r2SCAN+rVV10 run on In2Se4Zn [P-42m] finished: gap slope with pressure = 57.4 meV/GPa, calculated gap slope with log volume = -2.44 eV, calculated least direct gap slope with log volume = -2.44 eV, hydrostatic bulk modulus = 42.5 GPa
r2SCAN+rVV10 run on CaMg2Cl6·12H2O [R-3] finished: gap slope with pressure = 193 meV/GPa, calculated gap slope with log volume = -2.82 eV, calculated least direct gap slope with log volume = -2.91 eV, hydrostatic bulk modulus = 14.6 GPa